clean Cu(111) surface versus an a-SiO<sub>2</sub> surface with 4.1 OH groups per nm², initial uptake of trimethylaluminium after the inhibitor bis(dimethylamino)dimethylsilane (100 Pa; a full layer wherever it stays), precursor gas at 10 Pa by transition-state theory on r²SCAN+rVV10 (no better than guessing on published processes) (remark: this method missed its lab check on sticking probabilities; first steps on ideal surfaces, not a film's selectivity; one patch of a glass that a learned potential made; the limits are for a further step that takes 1 s or no time; the slab has a lower form; this approach missed its lab check on selectivity; uptake on Cu(111) may be too high; uptake on SiO2 is rough) -> lower limit of log10 of the uptake-rate ratio Cu(111)/SiO<sub>2</sub> at 150 °C -2.6, lower limit of log10 of the uptake-rate ratio Cu(111)/SiO<sub>2</sub> at 250 °C 3.0, lower limit of log10 of the uptake-rate ratio Cu(111)/SiO<sub>2</sub> at 350 °C 2.7, maximum log10 ratio of uptake rates, Cu(111) over SiO<sub>2</sub>, at 150 °C (upper bound) 6.0, maximum log10 ratio of uptake rates, Cu(111) over SiO<sub>2</sub>, at 250 °C (upper bound) 6.0, maximum log10 ratio of uptake rates, Cu(111) over SiO<sub>2</sub>, at 350 °C (upper bound) 5.9